Crystal  Space group  System  Method  Work function [eV]
UB2C  Pmma  (001) surface, 12.2 Å film  SG4  4.37
LaPt  Fm-3m, no. 225  (110) facet, d_slab = 4.2 Å  r2SCAN  3.18